Computed values

scission of RhCl(PF3)* into Rh(PF3)* and Cl* on Si-terminated MnP-type RhSi(011) (cell axes ordered b < a < c) by rev-vdW-DF2 → length of the breaking Rh-Cl bond in the transition state 2.60 Å, TS imaginary mode frequency with a frozen slab (absolute value) 68 cm⁻¹, net QTAIM charge on the adsorbate in the transition state -0.81 e, ΔZPE‡ (forward) -0.02 eV